First-principles data

| crystal | space group | method | Pu-projected spin moment magnitude from a calculation with spin-orbit coupling [μB] | net spin moment with SOC [μB per formula unit] |
|---|---|---|---|---|
| Os₂PuSi₂ | I4/mmm, tetragonal | r²SCAN | 4.70 | 5.15 |